Task: estimate the r²SCAN result for HfGe2 [Cmcm].
Answer: E_f -0.48 eV/atom

Q: What does PBEsol give for a neutral W antisite on the Mo site (WMo) (site 4 of 4) in TaW₅Mo₃ [P-1, #2] (36-atom supercell, referenced to the pure elements)?
A: The defect formation enthalpy ΔHf is 0.03 eV.